Simulation summary

LaGa2Sn (space group P4/mmm), 119Sn Mössbauer spectrum; DFT (r2SCAN); Sn IS vs. CaSnO₃ or SnO₂ 2.28 mm/s; QS(Sn) -1.53 mm/s; electric field gradient Vzz at Sn 18.5 ×10²¹ V/m²; asymmetry parameter of the electric field gradient at Sn 0.00